First-principles data

r2SCAN meta-GGA run on low-cristobalite AlO4P (remark: without LO-TO splitting) finished: highest zone-center phonon = 1226 cm-1
r2SCAN, of the electrons alone, at long wavelengths run on BaF6Mg2 [P4/mmm] finished: refractive index = 1.431, birefringence = 0.037
an optimally tuned hybrid with spin-orbit coupling run on K2Se4W [Pnma] finished: calculated band gap = 2.4 eV
r2SCAN, of the electrons alone, at long wavelengths run on HNaO [Pmn21] finished: refractive index = 1.473, birefringence = 0.014 [experiment: HNaO (orthorhombic, Cmcm): refractive index 1.457 (at 589 nm, least principal value)]
Boltzmann equation in PET-MAD, on a structure that the potential relaxed and DFT didn't run on Ba2GeO4 [C2/m], temperature: 300 finished: share of the lattice thermal conductivity that is tunnelling between modes at 300 K by the Boltzmann equation in a learned potential = 18 %, share of the heat-carrying phonons' scattering that is by four-phonon collisions at 300 K by the Boltzmann equation in a learned potential = 12 %, free path beyond which half of the heat is carried at 300 K by the Boltzmann equation in a learned potential = 5.8 nm
PBEsol, harmonic run on Ba2DyTaO6 [I4/m] finished: lowest optical phonon at Γ (negative if imaginary) by PBEsol = 23 cm⁻¹, highest phonon at Γ without the LO shift by PBEsol = 805 cm⁻¹, lowest phonon among the waves that double the cell (negative if imaginary) by PBEsol = 55 cm⁻¹, most imaginary phonon (negative, or 0 if there is none) by PBEsol = 0 cm⁻¹, top of the phonon spectrum by PBEsol = 805 cm⁻¹, mean phonon frequency by PBEsol = 271 cm⁻¹
r2SCAN meta-GGA run on KNaO3Sn2 [R32] finished: calculated band gap = 1.8 eV
r2SCAN meta-GGA run on NNiYb [P42/mmc] finished: formation energy = -1.0 eV/atom
DFT (PBE) run on CaLa2Si [Pnma] finished: density = 4.52 g/cm³, energy above competing phases = 110 meV/atom, cohesive energy = 4.04 eV/atom, states at Fermi level = 1.16 per eV per atom
r2SCAN meta-GGA run on Zr2Si3 [Pmmn] finished: resistivity at 300 K = 22 μΩ cm
derived from perturbation theory for the dielectric response (r2SCAN) run on ClFITl [P21/m] finished: difference between the two largest principal indices = 0.416
r2SCAN meta-GGA run on BiClTe [Pnma] finished: electronic permittivity = 9.80
r2SCAN, harmonic run on Nb2Sn [Cmcm], element: Sn finished: root-mean-square displacement of Sn along one axis at 298 K by r2SCAN = 0.066 Å
r2SCAN meta-GGA run on NaLaGe [Pnma] finished: magnetic moment = 0.0 μB/atom
r2SCAN, averaged at 300 K run on double perovskite MgMoO6Sr2 [I4/m] finished: mean hole mass = 2.18 mₑ
HSE06 hybrid DFT run on Sr2ZnTeO6 [C2/m] finished: magnetic moment = 0.0 μB/atom
DD-RSH-CAM run on F4H2K2Si [Imm2] finished: calculated excess of the least direct gap over the band gap by DD-RSH-CAM = 0.05 eV
HSE06 hybrid DFT run on Sr2LuSbO6 [P21/c] finished: calculated band gap = 5.6 eV
r2SCAN meta-GGA run on LiO4RbW [P63] finished: electronic permittivity = 2.50, lowest optical vibration at Γ = 36 cm⁻¹, highest vibration at Γ, with the longitudinal shift = 963 cm⁻¹
r2SCAN meta-GGA run on BeWO4 [I41/amd] finished: magnetic moment = 0.0 μB/atom
r2SCAN+rVV10 run on Cl6Cs2Hf [P-3m1] finished: volume = 30 Å³/atom
r2SCAN meta-GGA run on P2Rh2Sr [I4/mmm], spin polarisation off finished: volume = 18 Å³/atom
a learned potential, which relaxed it where DFT didn't run on MgGa2 [Fd-3m] finished: volume, as a learned potential alone relaxes it = 18.96 Å³ per atom, formation energy, as a learned potential alone relaxes it = -0.049 eV per atom, energy above rivals, as a learned potential alone relaxes it = 77 meV per atom
r2SCAN meta-GGA run on orthorhombic CaGeO3 perovskite finished: calculated band gap = 2.9 eV